The reaction Si-O + HCl → Si-Cl + H-O of one molecule with one Si-O bond in fluorosilicate glass (SiOF) with 7 atomic percent fluorine (model composition Si₃₆F₈O₆₈) (at one 1.62 Å bond picked as typical, with the attacked Si bonded to 4 O, and the leaving O to 2 Si at an angle of 142° to the bond) was studied in PBE0-D3(BJ) on r²SCAN+rVV10 geometries (remark: not checked against measurements; the glass is a bond-switching model), where its ΔE(free molecule + empty glass → pre-reaction complex) equals -0.44 eV.
The reaction O-H* + MoCl5 → O-MoCl4* + HCl at a full inhibitor layer of dichlorodimethylsilane (bound by SiMe2Cl2 + H* → SiC2H6Cl* + HCl; 3.6 per nm²) on amorphous Al2O3 with 7.2 OH per nm² (1.11 nm² cell) was studied in r²SCAN+rVV10 (remark: not checked against measurements; from a constrained structure, not a true saddle; one patch of a glass that a learned potential made; the slab has a lower form), where its TS energy relative to separated reactants equals 4.21 eV, its E_a from the adsorbed state equals 4.72 eV and its transition-state destabilization by the inhibitor (positive if raised), inhibited minus uninhibited surface at their respective best sites equals 5.53 eV.
Within transition-state theory on rev-vdW-DF2//r²SCAN+rVV10, the reaction Mo(PhEt)2 → C16H19Mo* + H* (by C-H scission; Mo(PhEt)2 = bis(ethylbenzene)molybdenum) on bare (0001) face of ruthenium (1.01 nm² cell, gas at 10 Pa) (remark: this method missed its lab check on sticking probabilities; a structure isn't fully relaxed; crowded by its periodic images) is found to have a log10 of the reaction probability per impingement at T = 250 °C of 0.0.
A Ga atom (bonded to 4 O at 1.81 to 1.92 Å) in am-InGaZnO₄ (defect-free, quenched sample 2) was studied in HSE06 on r²SCAN geometries (remark: such values missed their lab check; a learned potential made the glass), where its quadrupole interaction constant C_Q of the ⁷¹Ga nucleus equals -17.2 MHz.